Computed values

Within HSE06 ΔSCF on r2SCAN geometries, an O atom (of a hydroxyl; neighbours Zn at 2.04 Å (which has 4 O), In at 2.21 Å (6 O), In at 2.27 Å (5 O); H at 0.981 Å; 0.98 Å from the defect) at interstitial H (charge +1; as a hydroxyl; nearest metals Zn at 2.4 Å, Zn at 2.5 Å, In at 2.6 Å, In at 2.7 Å and In at 2.9 Å) in amorphous In-Zn oxide (In:Zn = 2:1) (remark: a learned potential made the glass; without the cell's charged background, about 0.2 eV higher per unit of positive charge) is found to have a core-level O 1s binding-energy shift (relative to its element's mean in the defect-free film) of 2.30 eV.

Within r2SCAN ΔSCF on r2SCAN+rVV10 geometries, a C atom (bonded to 3 H and C; one of 3 alike) of intact adsorbed AlEt3 on O-terminated TiN(111) (1 ML of O on the sites of the next N layer, with H on one third of the O atoms) (coverage 1.08 per nm²) (remark: not checked against measurements; an idealized termination; the hole is probably overscreened in this small cell) is found to have a core-level C 1s binding-energy shift (relative to C bonded to 3 H and C in gaseous AlEt3, after adding the adsorbate-free surface's work function) of -2.30 eV and a final-state (screening) part of the C 1s shift (relative to C bonded to 3 H and C in gaseous AlEt3, after adding the adsorbate-free surface's work function) of -1.33 eV.

Co at an interstitial site (Co_i) in ordered Sc0.125Al0.875N (space group No. 8) (an ordered alloy) was studied in DD-RSH-CAM (remark: a lower state may be missing; this method missed its lab check), where its lowest stable charge equals -1 e.

Substitutional B on the C site (B_C) in 3C-silicon carbide (3C polytype, charge +1, spin 1, about C3v symmetry, nucleus: B with 4 Si at 1.93 to 2.02 Å, part of the defect and with the most spin) was studied in HSE (remark: the ground state is unsure; in a test radical the isotropic part was over 25% off the all-electron value), where its isotropic ¹¹B hyperfine coupling a equals 5.20 MHz and its axial ¹¹B hyperfine coupling b (A∥ = a + 2b) equals -11.3 MHz.

Within harmonic transition-state theory on r2SCAN+rVV10//rev-vdW-DF2, the reaction Ni(PF3)3* → Ni(PF3)2* + PF3* on Al/Ni-terminated NiAl(110) (remark: the same calculation in rev-vdW-DF2 missed its lab check on barriers; an earlier saddle may be higher) is found to have a log10 of the forward rate constant in s⁻¹ (200 °C) of 10.2, a log10 of the forward rate constant in s⁻¹ (300 °C) of 10.6, a log10 of the forward rate constant in s⁻¹ (400 °C) of 10.9 and a log10 of the backward rate constant in s⁻¹ (300 °C, per site at unit coverages) of 7.1.

Within HSE06 ΔSCF on r2SCAN geometries, an O atom (of a hydroxyl; neighbours Ga at 1.96 Å (which has 4 O), Ga at 2.20 Å (5 O), In at 2.37 Å (5 O); H at 0.976 Å; 0.98 Å from the defect) at interstitial H (charge -1; as a hydroxyl; nearest metals Ga at 2.5 Å, Ga at 2.6 Å, In at 2.8 Å, Ga at 3.1 Å and Ga at 3.1 Å) in a-In–Ga–Zn–O with cation ratio In:Ga:Zn = 2:1:1 (remark: a learned potential made the glass; it may ionize in a larger cell; metals trap two of the electrons, and in HSE06 such forms are almost never as stable as charge +1; includes a lasting rearrangement of the glass; without the cell's charged background, about 0.2 eV higher per unit of positive charge) is found to have a core-level O 1s binding-energy shift (relative to its element's mean in the defect-free film) of 1.47 eV.

Within rev-vdW-DF2 on r2SCAN+rVV10 geometries, an Pb adatom on free-standing bicrystalline graphene with a pentagon-heptagon tilt boundary, θ = 21.8° (remark: not checked against measurements; assumes that the spin changes freely) is found to have a barrier to pass through the sheet from where it lands of 9.37 eV.

Within r2SCAN+rVV10, an antiparallel bilayer of MoSe2 on WSe2 midway between AbA BaB and AbA CbC stacking (sites lettered from the bottom, anions in capitals, strained to a common lattice, doped by two symmetric gates, carriers at 300 K, atoms held fixed) (remark: not checked against measurements) is found to have an electronic free energy relative to AbA BaB stacking with 3×10¹³ electrons per cm² of 23.32 meV per unit cell.

an In atom dissolved interstitially in amorphous Al2O3 (charge 0, mean over cells' lowest sites) was studied in r2SCAN+rVV10 on r2SCAN geometries (remark: not checked against measurements; a learned potential made the glass), where its solution energy (against bulk In) equals 2.54 eV and its solution energy (against a free In atom) equals -0.10 eV.

the first intermediate in the aqueous cleavage of the Ge-Ge bond of GeF3-GeH3 (a cluster model of germanium) by HF2⁻ (3 further explicit waters, etchant at 1 mol/L, associative path; at this point: adduct) was studied in ωB97M-V/SMD//B3LYP-D4, where its Ge-Ge Wiberg bond order (bond to the leaving group) equals 0.91, its intrinsic atomic orbital charge on the central Ge equals 1.47 e and its intrinsic atomic orbital charge on the leaving Ge equals 0.30 e.

Within PBE0-D3(BJ)//ωB97X-D3(BJ), the gas-phase electron-impact dissociative ionization Y(OH) + e⁻ → Y⁺ + OH + 2e⁻ (remark: not checked against measurements; a ground state's spin is unsure) is found to have a thermochemical threshold energy at 0 K of 11.68 eV.

Within HSE, oxygen interstitial near the heterointerface of an amorphous Al2O3 film on amorphous InGaZn4O7 (0.6 Å into the amorphous InGaZn4O7 from interface 2, bonded to 1 In + 1 O + 1 Zn at charge 0, bonded to 1 Al + 2 In + 1 Zn at charge -2) (remark: one site in one model; shallow levels aren't counted) is found to have a stable charge with the Fermi level at the VBM of amorphous InGaZn4O7 of 0.00 e and a stable charge with the Fermi level at the CBM of amorphous InGaZn4O7 of -2 e.

the second intermediate in the aqueous cleavage of the Si-N bond of Si(OH)2-NH in the ring Si(OH)2NH(SiH2NH)2 (a cluster model of silicon nitride) by HF with H3O⁺ (3 further explicit waters, etchant at 1 mol/L, its parts already together, associative path; at this point: adduct) was studied in B3LYP-D4/C-PCM, where its Si-N distance (bond to the leaving group) equals 2.005 Å, its Si-F distance (new bond) equals 1.680 Å and its angle between the new bond and the bond to the leaving group equals 176 degrees.

a substitutional nitrogen impurity (N_O) in amorphous In-Ga-Zn-O of composition In:Ga:Zn = 3:2:1 was studied in HSE (remark: a learned potential made the glass; not checked against measurements, and a related check on crystals missed), where its standard deviation over sites of the transition level (+1/-1) equals 0.26 eV and its standard deviation over sites of the transition level above valence band (+1/-1) equals 0.26 eV.

atomic F adsorbed on Mo(110) precovered with 6.2 I per nm² (1.12 nm² cell) was studied in rev-vdW-DF2, where its shortest bond from adsorbate F to surface Mo equals 2.10 Å.

the reaction RuOF4* + B* → RuOF3* + BF* on Ru(0001) was studied in harmonic transition-state theory on rev-vdW-DF2 (remark: this method missed its lab check on barriers; a lower path, on which other bonds change too, may exist), where its log10 of the forward rate constant in s⁻¹ (200 °C, per site at unit coverages) equals 2.7, its log10 of the forward rate constant in s⁻¹ (300 °C, per site at unit coverages) equals 4.6, its log10 of the forward rate constant in s⁻¹ (400 °C, per site at unit coverages) equals 5.9 and its log10 of the backward rate constant in s⁻¹ (300 °C, per site at unit coverages) equals -11.7.